First-principles data

| crystal | system | theory | remark | result |
|---|---|---|---|---|
| O vacancy near the amorphous ZrO$_{2}$/amorphous Al$_{2}$O$_{3}$ interface | at a depth of 0.1 Å in amorphous Al$_{2}$O$_{3}$ from interface 1 | DFT-HSE06 | one site in one model; includes a wider rearrangement of the stack; a lower structure may be missing; this method missed its lab check | transition level above valence band of amorphous ZrO2 (+2/0) 4.10 eV |
| an O vacancy near the interface of amorphous ZrO2 on amorphous SiO2 | 4.7 Å into the amorphous ZrO2 from interface 2, at a site bonded to 2 Zr | DFT-r2SCAN | one site in one model; a metastable level in HSE06; the glass itself may hold the carrier; includes a wider rearrangement of the stack; not converged with the cell's size; an unsure charge correction; a lower structure may be missing; the same calculation in HSE06 missed its lab check | transition level above valence band of amorphous ZrO2 (+2/+1) 3.86 eV |